Simulation summary

CoCr3, (001)-oriented slab, about 8 Å thick ({110} on the underlying cubic axes), with Cu for the outermost Co | DFT-LDA (remark: doubtful) | density of electronic states g(E) within roughly 0.2 eV on either side of the Fermi level 1.107 states/eV per atom | electron spin polarization in an energy window around EF 29.23 % | max. atomic spin moment ms 1.962 Bohr magnetons
monoclinic Nb3CN2(010) surface in P21, No. 4, 15.6 Å film | r²SCAN | density of electronic states g(E) within roughly 0.2 eV on either side of the Fermi level 0.354 states/eV per atom
cubic GaCoGe(110) surface in F-43m, No. 216, 7.9 Å film | GGA-PBEsol | density of electronic states g(E) within roughly 0.2 eV on either side of the Fermi level 0.718 states/eV per atom
LaZnAl in Imm2, (100) surface, 4.6 Å film | r²SCAN+D4 | density of electronic states g(E) within roughly 0.2 eV on either side of the Fermi level 1.020 states/eV per atom
monoclinic Sn2TiS2Se4 in C2/m, No. 12, 2D slab, 2 layers | DFT-LDA | density of electronic states g(E) within roughly 0.2 eV on either side of the Fermi level 0.211 states/eV per atom
tetragonal RuBaP(100) surface in P4/nmm, No. 129, 8.1 Å film | HSE | density of electronic states g(E) within roughly 0.2 eV on either side of the Fermi level 0.544 states/eV per atom
Au6Pd2Hf, (100)-oriented slab, about 12 Å thick (on the ordered crystal's own axes) | r²SCAN | density of electronic states g(E) within roughly 0.2 eV on either side of the Fermi level 0.428 states/eV per atom
NiAs-type NiPo(10-10) surface, 3.6 Å film | DFT-LDA | density of electronic states g(E) within roughly 0.2 eV on either side of the Fermi level 0.809 states/eV per atom
tetragonal CdCoMnSi(110) surface in P4mm, No. 99, 7.8 Å film | GGA-PBEsol | density of electronic states g(E) within roughly 0.2 eV on either side of the Fermi level 0.676 states/eV per atom | electron spin polarization in an energy window around EF -16.66 % | max. atomic spin moment ms 2.988 Bohr magnetons
Sc3Se2S in Immm, (001) surface, 22.8 Å film | MS-B86bl | density of electronic states g(E) within roughly 0.2 eV on either side of the Fermi level 0.479 states/eV per atom
tetragonal CuHfGe2 in P4/nmm, No. 129 | rev-vdW-DF2 | density of electronic states g(E) within roughly 0.2 eV on either side of the Fermi level 0.385 states/eV per atom
triclinic IrBaO5(010) surface in P-1, No. 2, 11.6 Å film | vdW-DF-cx | density of electronic states g(E) within roughly 0.2 eV on either side of the Fermi level 0.635 states/eV per atom
trigonal Mg2B(11-20) surface in P-3m1, No. 164, 9.4 Å film | r²SCAN | density of electronic states g(E) within roughly 0.2 eV on either side of the Fermi level 0.382 states/eV per atom
Mg2La2Sb2N in I4/mmm, (001) surface, 8.0 Å film | GGA-PBEsol | density of electronic states g(E) within roughly 0.2 eV on either side of the Fermi level 0.360 states/eV per atom
KTiS2 in R3m, (11-20) surface, 5.3 Å film | TM | density of electronic states g(E) within roughly 0.2 eV on either side of the Fermi level 0.361 states/eV per atom
NiPS in Pca21, (100) surface, 10.9 Å film | HSE | density of electronic states g(E) within roughly 0.2 eV on either side of the Fermi level 0.206 states/eV per atom